DFT results

rhombohedral ZnInGaO₄ in R3m, rhombohedral, Sn dopant on a Zn site (SnZn), ordered cell, defect charge +2 by DFT-r2SCAN -> on-site IFC of Sn (softest axis) 26.6 eV/Å², intermediate principal on-site spring constant k_mid of tin 29.0 eV/Å², maximum principal value of the onsite force-constant tensor Φii of the tin atom 29.0 eV/Å²
zinc-blende BN, Sn dopant on a B site (SnB), defect charge of +1 by DFT-HSE06 (remark: from a small supercell, whose images affect the defect strongly) -> Sn self-force constant (same in all directions) 48.4 eV/Å²
AlSb, Sn dopant on an Al site (SnAl), defect charge of +1 by DFT-PBEsol -> Sn self-force constant (same in all directions) 8.6 eV/Å²
GaP, Sn dopant on a Ga site (SnGa), defect charge of +1 by DFT-HSE06 -> Sn self-force constant (same in all directions) 13.4 eV/Å²
AlN, Sn dopant on an Al site (SnAl), defect charge of +1 by DFT-PBEsol -> on-site IFC of Sn (softest axis) 23.9 eV/Å², intermediate principal on-site spring constant k_mid of tin 27.0 eV/Å², maximum principal value of the onsite force-constant tensor Φii of the tin atom 27.0 eV/Å²
m-HfO₂, Sn dopant on a Hf site (SnHf), neutral charge state by DFT-HSE06 -> on-site IFC of Sn (softest axis) 20.5 eV/Å², intermediate principal on-site spring constant k_mid of tin 24.6 eV/Å², maximum principal value of the onsite force-constant tensor Φii of the tin atom 26.2 eV/Å²
sapphire (Al₂O₃), Sn dopant on an Al site (SnAl), defect charge of +1 by DFT-HSE06 -> on-site IFC of Sn (softest axis) 31.4 eV/Å², intermediate principal on-site spring constant k_mid of tin 38.5 eV/Å², maximum principal value of the onsite force-constant tensor Φii of the tin atom 38.5 eV/Å²
α-Ga₂O₃, Sn dopant on a Ga site (SnGa), defect charge of +1 by DFT-r2SCAN -> on-site IFC of Sn (softest axis) 26.8 eV/Å², intermediate principal on-site spring constant k_mid of tin 32.0 eV/Å², maximum principal value of the onsite force-constant tensor Φii of the tin atom 32.0 eV/Å²
4H-SiC, Sn dopant on a Si site (SnSi), polytype 4H, site Si_h, charge state 0 by DFT-PBEsol (remark: from a small supercell, whose images affect the defect strongly) -> on-site IFC of Sn (softest axis) 23.8 eV/Å², intermediate principal on-site spring constant k_mid of tin 24.5 eV/Å², maximum principal value of the onsite force-constant tensor Φii of the tin atom 24.5 eV/Å²